gaseous VO(OMe)2, name: dimethoxooxovanadium by r2SCAN-D4//ωB97X-D3(BJ) (remark: not checked against measurements) => vertical ionisation energy (VIE) 7.99 eV, AIE 7.77 eV, vertical electron affinity (VEA) 0.51 eV, EA (adiabatic) 0.90 eV, vertical detachment energy of the anion 1.41 eV
7-layer stack of BN in Ab Bc Ca Ab Bc Ca Ab stacking, stacking sequence read from the bottom up, capital letters denote anions by DFT (LDA) (remark: not checked against measurements) => lattice constant (fixed at the monolayer value) 2.489 Å, electrostatic potential difference (vacuum above minus vacuum below) 890.6 mV, 2D polarization P_z (+z upward, normal to the layers) 7.886 pC/m
gaseous CoF2Cl⁺, sextet, cation of: chlorodifluorocobalt by B2GP-PLYP-D3(BJ)//ωB97X-D3(BJ) (remark: the quartet is spin-contaminated, so the true gap may differ much; a ground state's spin is unsure) => electronic energy difference E(quartet) − E(sextet) 0.06 eV
the reaction CHC(CH)N* → CHCCH* + N* on Mo(111) by harmonic transition-state theory on rev-vdW-DF2 (remark: this method missed its lab check on barriers) => lg(k_fwd/s⁻¹) at 200 °C 6.4, lg(k_fwd/s⁻¹) at 300 °C 7.6, lg(k_fwd/s⁻¹) at 400 °C 8.5, log10 of the reverse rate constant in s⁻¹ at 300 °C, per site at unit coverages 1.6